First-principles data

Titanium substituting for silver in chalcopyrite AgGaTe2 (1/8 substitution) was studied in r2SCAN meta-GGA, where its substitution energy equals 0.45 eV. Nitrogen substituting for sulfur in SbSI [C2/m, monoclinic] (1/12 substitution) was studied in HSE06+D3(BJ) (remark: doubtful: it includes the strain energy of another functional's geometry), where its substitution energy equals 3.10 eV.